First-principles data

Crystal; Space group; Case; Method; Remark; Result
VCu; Pm-3m; -; DFT-PBEsol; -; E_f 0.30 eV atom⁻¹
C2F3N; P2_1/c, monoclinic; under an applied pressure of 1.5 GPa; DFT (LDA); doubtful; direction-averaged hole mass m_h (harmonic mean) 5.385 mₑ